First-principles data

[DFT-PBEsol] SnGeSi2O8 (Pmmm), under biaxial strain of +2% in the (001) plane: calculated energy gap = 1.6 eV